Computed values

Ga on Al's site near the interface of Al2O3 on Al0.25Ga0.75N(0001), 2.2 Å into the amorphous Al2O3 from interface 1, the Ga face, (0001), of Al0.25Ga0.75N against Al2O3, at a site bonded to 5 O | HSE06 hybrid DFT (remark: one site in one model; shallow levels aren't counted) | stable charge from the valence band maximum to the conduction band minimum of Al<sub>0.25</sub>Ga<sub>0.75</sub>N 0.00 e